Computed values

DD-RSH-CAM with spin-orbit coupling run on ordered Mg0.75Hg0.25Se [P-43m, no. 215] finished: calculated energy gap = 2.90 eV
G0W0 with spin-orbit coupling run on LuAl3C3 [P63/mmc, no. 194] finished: calculated energy gap = 0.75 eV
HSE06 with spin-orbit coupling run on Ga2SnTe [I-42d, no. 122] finished: calculated energy gap = 0.50 eV
r²SCAN+U run on BaCr2O4 [Pmmn, no. 59] finished: calculated energy gap = 2.58 eV
HSE06 run on Sb2O2S [Pnnm, no. 58] finished: calculated energy gap = 1.26 eV
r2SCAN run on Ba2PdO4 [Pbam, no. 55] finished: calculated energy gap = 0.71 eV
r²SCANh run on MnIn7Ga24N32 [P-43m] finished: calculated energy gap = 1.11 eV
DD-r²SCANH with spin-orbit coupling run on Ba2CaP2 [P21/c, no. 14] finished: calculated energy gap = 2.51 eV
r2SCAN run on Y15RuO16(O2)8 [Cm, no. 8] finished: calculated energy gap = 1.47 eV
r2SCAN run on LaNb7O19 [P321] finished: calculated energy gap = 2.64 eV
HSE06 run on Mn2ZrSe6 [P-3m1, no. 164] finished: calculated energy gap = 0.00 eV
r2SCAN run on Ba4GaGe3 [Pmm2, no. 25] finished: calculated energy gap = 0.00 eV